First-principles data

Q: What does r²SCAN give for Re on the Mg site in B1 magnesium monoxide (net spin 1 μB at charge 0 and 0 μB at charge -1) (remark: this method missed its lab check)?
A: The (-/0) defect level above the top of the valence band is 4.75 eV and the (-/0) defect level below the bottom of the conduction band is 0.94 eV.

Task: estimate the PBEsol on HSE06 geometries result for Au on Si's site next to Bi on Si's site in diamond cubic Si [Fd-3m] (charge -1, spin 1/2, about C1 symmetry, nucleus: Si with 3 Si at 2.32 Å and 1 Au at 2.35 Å, 4.13 Å from the atom with the most spin).
Answer: net spin within the atom's Voronoi cell 0.019 electrons

Q: What does PBE0-D3(BJ)/SMD//B3LYP-D4 give for the aqueous cleavage of the Si-N bond of SiF3-NHSiH3 (a cluster model of silicon nitride) by water (2 further explicit waters, in pure water, associative path) (remark: this method missed its lab check; ωB97M-V's Si-N barriers are far below those from measured etch rates)?
A: The Gibbs free energy barrier at 25 °C (largest rise from the reactants or any preceding minimum) is 48.9 kJ mol⁻¹ and the log10 of the Eyring rate constant per bond (s⁻¹) in pure water at 25 °C is 4.2.

Task: estimate the r2SCAN+rVV10 result for the reaction Co(NMe3)2* + 2 Cl* → CoCl2(NMe3)2(g) at the added Co atom (originally bonded to 4 Cl) on (101̄4) CoCl₂ with one additional CoCl₂ unit (1.49 nm² cell) (remark: not checked against measurements).
Answer: ΔE_des of the etch product 1.38 eV

Q: What does PBEsol on r2SCAN geometries give for Rh migration by the vacancy mechanism in TaSi2 [P6222] (on Si's site, paired with a vacancy of Si) (remark: the same calculation in r2SCAN missed its lab check)?
A: The activation energy of diffusion at a fixed vacancy concentration is 0.70 eV.

Task: estimate the HSE06 (relaxed in HSE06) result for the Cl-for-O substitution in amorphous Ga-Zn oxide with 5 Ga to every 1 Zn (at an O site originally bonded to Ga at 1.86 Å, Ga at 1.86 Å, Ga at 1.95 Å, Fermi level at the conduction band minimum, against ½Cl2 and ½O2) (remark: a learned potential made the glass; not checked against measurements; one site in one model; includes a lasting rearrangement of the glass).
Answer: formation energy in charge state +1 2.16 eV

Q: What does RPBE on r2SCAN geometries give for Pt on the Os site in AlOs [Pm3̄m, cubic] (rich limits set by the pure elements or spontaneous vacancies, ignoring other compounds) (remark: not checked against measurements)?
A: The dissolution energy of Pt from bulk Pt (Os-rich) is -1.55 eV and the dissolution energy of Pt from bulk Pt (Al-rich) is -2.28 eV.

Q: What does ωB97M-V//r2SCAN+rVV10 give for the reaction Al(NH2)3* → Al vacancy + Al(NH2)3(g) at a top Al atom (originally bonded to 6 F) on α-AlF3(01-12) at its sixfold site (1.92 nm² cell) (remark: not checked against measurements)?
A: The ΔE_des of the etch product is 6.70 eV.

Q: What does r²SCAN give for N on the O site adjacent to N on the O site in monoclinic hafnium(IV) oxide [P2₁/c, monoclinic] (in its lowest form at each charge) (remark: the spin is unsure; not checked against measurements)?
A: The relaxation volume for q = +2, EF at the VBM is 3.9 Å^3 and the Ω_rel for q = +2 with EF at the conduction-band minimum is 5.7 Å^3.

Task: estimate the HSE06 result for In on Ga's site next to Mn on Ga's site in wurtzite GaN [P63mc] (charge -1, spin 5/2, about Cs symmetry, nucleus: Mn with 4 N at 2.06 to 2.07 Å, part of the defect and with the most spin) (remark: not checked against measurements).
Answer: nuclear quadrupole coupling constant of ⁵⁵Mn -7.72 MHz and η_EFG 0.42

Task: estimate the DD-RSH-CAM result for Au on Ga's site in Ga7AlAs8 [F-43m] (an ordered alloy, on the 4a site with 4 As neighbours at a mean 2.46 Å) (remark: this charge state isn't settled).
Answer: r_min(Au–As), charge state q = -2 2.46 angstrom and off-center distance of the Au dopant, charge state -2 0.05 angstrom

Q: What does r2SCAN+rVV10 give for the reaction Si-N + HCl → Si-Cl + H-N of one molecule with one Si-N bond in Hf₂Si₂O₅N₂ in non-crystalline form (mean over 3 typical bonds) (remark: this method missed its lab check on reaction energies; a learned potential made the glass; the search is unsure in glasses with a metal; many such bonds gave no path; at some sites the attacked bond doesn't fully break)?
A: The ΔE_rxn (vs. free molecule + empty glass, negative = favourable) is 0.75 eV.